First-principles data

SevenNet-l3i5 (machine-learned potential) predicts that a neutral magnesium vacancy (VMg) (site 3 of 3) in orthorhombic CuPdMg3 in Cmcm, #63 (30-atom supercell, elemental reference states) has a formation energy of 1.22 eV. PBEsol predicts that a neutral lanthanum vacancy (VLa) in hexagonal LaH3O3 in P63/m, #176 (28-atom supercell, elemental reference states) has a formation energy of 13.84 eV. PBEsol predicts that neutral hafnium on the iron site (HfFe) in rhombohedral FeMn3Hf2 in R-3m, #166 (24-atom supercell, elemental reference states) has a formation energy of 1.63 eV. HSE06 gives neutral gallium on the gold site (GaAu) (site 1 of 3) in tetragonal AlGa3Au4Sr2 in P-4m2, #115 (30-atom supercell, elemental reference states) (remark: doubtful: it includes the strain energy of another functional's geometry) a formation energy of 0.12 eV. PBEsol predicts that a neutral sulfur vacancy (VS) (site 2 of 3) in tetragonal Cd7S5Se2 in I-4m2, #119 (28-atom supercell, elemental reference states) has a formation energy of 2.68 eV. OFR2 predicts that neutral germanium on the iron site (GeFe) (site 2 of 2) in hexagonal AlFe6Ge in P-6m2, #187 (24-atom supercell, elemental reference states) (remark: doubtful: it includes the strain energy of another functional's geometry) has a formation energy of 0.74 eV. PBEsol predicts that neutral calcium on the platinum site (CaPt) (next to 3 Ca, 2 Ga and 4 Sn) in monoclinic Sn3GaPt2Ca2 in Cm, #8 (32-atom supercell, elemental reference states) (remark: doubtful) has a formation energy of 2.79 eV. r²SCAN+SOC gives a neutral Pd interstitial in Pd3Sb2 in Ibam (30-atom cell, Pd-rich) (remark: doubtful: it includes the strain energy of another functional's geometry) a formation energy of 0.43 eV. SevenNet-0 (machine-learned potential) gives a neutral rhodium vacancy (VRh) (site 2 of 3) in tetragonal Rh5Mn in P4/mmm, #123 (Mn-rich case, periodic cell with 48 atoms) (remark: doubtful: it relaxed to a cell whose proportions differ from the given one's by over 8%) a formation energy of 1.48 eV. HSE06 predicts that a neutral Mg vacancy in BaMgSi in Pnma (24-atom cell, from the pure elements) (remark: doubtful: it includes the strain energy of another functional's geometry) has a formation energy of 2.07 eV. PBEsol gives a neutral Ar interstitial in Li3ClI2 in Imm2 (30-atom cell, from the pure elements) a formation energy of 0.90 eV. PBEsol gives neutral zirconium on the hafnium site (ZrHf) in cubic ZrHf3N in Pm-3m, #221 (35-atom supercell, elemental reference states) a formation energy of -0.06 eV. MACE-MPA-0 (machine-learned potential) gives a neutral ruthenium vacancy (VRu) (next to 1 Al and 7 Ti) in orthorhombic AlRu6Ti5 in Immm, #71 (24-atom supercell, elemental reference states) a formation energy of 2.86 eV. HSE06 predicts that a neutral strontium vacancy (VSr) in rhombohedral RhIr3Sr2 in R-3m, #166 (24-atom supercell, elemental reference states) (remark: doubtful: it includes the strain energy of another functional's geometry) has a formation energy of 3.09 eV. MACE-MPA-0 (machine-learned potential) predicts that a neutral oxygen interstitial (O_i) in monoclinic Al4Ga4NP7 in Cm, #8 (32-atom supercell, elemental reference states) has a formation energy of -2.29 eV. SevenNet-l3i5 (machine-learned potential) predicts that a neutral gold vacancy (VAu) (next to 12 Au) in cubic Au7Ca in Fm-3m, #225 (Au-rich case, periodic cell with 32 atoms) has a formation energy of 0.49 eV. PBEsol gives a neutral silicon interstitial (Si_i) in rhombohedral Au6BaSi8 in R-3, #148 (30-atom supercell, elemental reference states) a formation energy of 1.44 eV. OFR2 predicts that a neutral Mg vacancy (next to 1 Ga, 10 Mg and 1 Zn) in Mg14ZnGa in P-6m2 (48-atom cell, from the pure elements) (remark: doubtful: it includes the strain energy of another functional's geometry) has a formation energy of 0.67 eV. r2SCAN predicts that a neutral hafnium vacancy (VHf) in orthorhombic HfLa2O5 in Cmcm, #63 (48-atom supercell, elemental reference states) has a formation energy of 17.93 eV. rVV10 predicts that neutral tellurium on the titanium site (TeTi) (next to 6 Se) in monoclinic TiZrSe3Te in Pm, #6 (24-atom supercell, elemental reference states) has a formation energy of 3.61 eV. PBEsol gives a neutral indium vacancy (VIn) (site 1 of 2) in tetragonal GaIn3N4 in P-4m2, #115 (32-atom supercell, elemental reference states) a formation energy of 6.29 eV. rVV10 predicts that neutral tellurium on the selenium site (TeSe) (site 4 of 9) in trigonal Pt4HfSe9Te in P3m1, #156 (45-atom supercell, elemental reference states) has a formation energy of 0.13 eV. r2SCAN gives a neutral Ga vacancy in ZrCuGa in Imm2 (24-atom cell, from the pure elements) a formation energy of 3.13 eV. mBEEF predicts that a neutral iridium vacancy (VIr) in hexagonal Ir3Ru3W2 in P-6m2, #187 (24-atom supercell, elemental reference states) (remark: doubtful: it includes the strain energy of another functional's geometry) has a formation energy of 4.01 eV.